Calculated properties

tetragonal TaTi$_{2}$Mo$_{13}$ (P4/mmm) by hybrid DFT (HSE06) (remark: doubtful) -> density of states within about 0.4 eV of the Fermi level 0.457 states/eV per atom